First-principles data

## cubic Ca2PtPd in Fm-3m
OFR2 results
volume: 20.6 Å³/atom

## cubic YSeCl in F-43m
DFT-HSE06 results
calculated band gap: 3.43 eV